First-principles data

InGaN2 (space group No. 26) (+1.5% uniaxial strain along [010]) was studied in DFT (PBEsol), where its volume equals 13.4 Å³ per atom.
Within DFT (PBE), IrAg (space group No. 187) is found to have a density of states within about 0.2 eV of the Fermi level of 1.187 states/eV per atom.
Within Stillinger-Weber (force field), Cd3HgZn2Se6 (space group No. 8) is found to have a lowest optical phonon at the zone centre (negative if imaginary) of 56.39 cm⁻¹.
Within DFT (PBE), cubic perovskite SrNbO3 (+1.6% uniaxial strain along [111]) is found to have a calculated band gap of 0.00 eV.
Within DFT (PBEsol), BaSrHfSnO6 (space group No. 84) (remark: doubtful) is found to have a hole mass (harmonic mean over directions) of 1.304 m_e.
Within rVV10, W3MoSe8 (space group No. 44) (+1.5% uniaxial strain along [001]) is found to have a volume of 21.6 Å³ per atom.
AuCrTe2 (space group P-3m1) was studied in vdW-DF-cx, where its net magnetic moment equals 0.79 μB per atom.
MgV2O6 (space group C2/m) was studied in DFT (PBEsol) (remark: doubtful), where its mean electron effective mass equals 2.69 electron masses.
Within PET-OMat-S (machine-learned potential), PbCdSeTe (space group No. 160) (+1.6% uniaxial strain along [0001], other dimensions held) is found to have a lowest optical phonon at the zone centre (negative if imaginary) of 40.66 cm⁻¹.
Within DFT (PBEsol), a sheet of CoNiO4 (+2% uniaxial strain along a shortest lattice vector, other dimensions held) is found to have a density of states within about 0.2 eV of the Fermi level of 0.439 states/eV per atom, a spin polarisation near the Fermi level of -90.87 %, a largest spin moment on one atom of 0.729 μB, an energy relative to the unstrained cell of 4.243 meV/atom and a uniaxial stress, positive in tension of 2.958 N/m.
TaHf2NbSi4 (space group No. 47) was studied in MACE-MPA-0 (machine-learned potential), where its volume equals 16.7 Å³ per atom.
Within SevenNet-l3i5 (machine-learned potential), MgSnP2 (space group No. 156) is found to have a bulk modulus of 49 GPa.
Within GFN1-xTB (tight binding), MoSSe (space group No. 186) (remark: doubtful: it relaxed to a cell whose proportions differ from the given one's by over 8%) is found to have a mean electron effective mass of 0.87 electron masses.
Within GFN1-xTB (tight binding), AlB3N4 (space group Imm2) (at 2 GPa) is found to have a calculated band gap of 0.97 eV.
K4BeP2 (space group R-3m) was studied in SevenNet-l3i5 (machine-learned potential), where its formation energy equals -0.41 eV per atom.
baddeleyite-type NbNO (-3% uniaxial strain along [001]) was studied in PET-MAD-S 1.6 (machine-learned potential), where its energy relative to the unstrained cell equals 12.20 meV/atom and its uniaxial stress, positive in tension equals -11.90 GPa.
CdSiP2 (space group No. 122) was studied in HSEsol, where its calculated band gap equals 1.91 eV. As measured, it has a band gap of 2.1 eV (single crystal).
diamond cubic Si (space group No. 227) was studied in BLYP, where its calculated smallest direct gap equals 2.481 eV. When it is measured, the smallest direct gap is 3.35 eV (diamond structure, at Gamma point).
TlCrSi2O6 (space group No. 21) was studied in PBE+U, where its net magnetic moment equals 0.00 μB per atom.
BeCd2ZnSe4 (space group No. 6) was studied in mBJ, where its hole mass (harmonic mean over directions) equals 0.533 m_e.
Within HSE06@PBE, Zn3S2Se (space group No. 9) is found to have a calculated smallest direct gap of 3.211 eV.
Within PBE+D3(BJ), TlGaSeTe (space group No. 156) is found to have a volume of 30.0 Å³ per atom.
Within DFT (PBEsol), Li4AsH (space group I41/a) is found to have an elastic Debye temperature of 323.0 K.
Within HSE06 hybrid DFT, wurtzite GaN is found to have a calculated band gap of 3.23 eV. As measured, it has a band gap of 3.5 eV (wurtzite, 300 K).